Nb2GaC MAX phase in P63/mmc (+1.5% biaxial strain in the (0001) plane) was studied in DFT-r2SCAN, where its strain along the (0001) plane normal equals -1.444 %.

Li3AgCl4 in R3m (+2% biaxial strain in the (0001) plane) was studied in DFT-r2SCAN, where its strain along the (0001) plane normal equals -1.680 %.

Within DFT-r2SCAN, LiTlZrF6 in P312 (-3% biaxial strain in the (0001) plane) is found to have a strain along the (0001) plane normal of 3.230 %.

Within DFT-r2SCAN, Ga2PSb in R3m, rhombohedral (-1.2% biaxial strain parallel to (0001)) is found to have a strain along the (0001) plane normal of 0.538 %.